DFT results

CdNiO2 (R-3m, No. 166) / r2SCAN+U / closest approach in energy of the top valence band to the next lower band around the VBM: 0.00 eV / mh* along the lightest direction: 1.38 m0 / mh* along the heaviest direction: 9.91 m0 / separation ΔE between the top valence band and the next lower band at the hole band edge: 0.00 eV
LiGeBr3 (R-3, No. 148) / r2SCAN, of the electrons alone, at long wavelengths / optical index n: 2.131 / birefringence magnitude: 0.075